{"compound": "LaSeF", "space_group": "P-6m2", "method": "r²SCAN", "one-third of the trace of the high-frequency dielectric tensor": 5.805, "isotropically averaged refractive index n(λ → ∞)": 2.409}
{"compound": "Hf2PbSiO8", "space_group": "Cmm2", "method": "GGA-PBEsol", "remark": "doubtful", "one-third of the trace of the high-frequency dielectric tensor": 5.351, "isotropically averaged refractive index n(λ → ∞)": 2.313}
{"compound": "LiIrSe2", "space_group": "R-3m", "system": "biaxial ε∥ = +3%, (11-20) plane", "method": "GGA-PBEsol", "remark": "doubtful", "one-third of the trace of the high-frequency dielectric tensor": 13.96, "isotropically averaged refractive index n(λ → ∞)": 3.736}
{"compound": "CaZn3SeTe3", "space_group": "R3m", "method": "r2SCAN+D3(BJ)-ATM", "one-third of the trace of the high-frequency dielectric tensor": 6.540, "isotropically averaged refractive index n(λ → ∞)": 2.557}
{"compound": "BeZn3Te4", "space_group": "P-4m2", "system": "biaxial ε∥ = +2.4%, (100) plane", "method": "r2SCAN+D3(BJ)-ATM", "one-third of the trace of the high-frequency dielectric tensor": 7.632, "isotropically averaged refractive index n(λ → ∞)": 2.763}
{"compound": "InGa2Al2N5", "space_group": "Cm", "method": "r²SCAN", "one-third of the trace of the high-frequency dielectric tensor": 5.273, "isotropically averaged refractive index n(λ → ∞)": 2.296}
{"compound": "M'-yttrium orthotantalate", "system": "biaxial ε∥ = -1.5%, (010) plane", "method": "EV93", "one-third of the trace of the high-frequency dielectric tensor": 4.452, "isotropically averaged refractive index n(λ → ∞)": 2.110}
{"compound": "zinc fluorozirconate (ZnZrF6)", "space_group": "R-3", "system": "+1.6% axial strain in the [0001] direction", "method": "HLE16", "one-third of the trace of the high-frequency dielectric tensor": 1.924, "isotropically averaged refractive index n(λ → ∞)": 1.387, "birefringence (ne − no)": 0.005}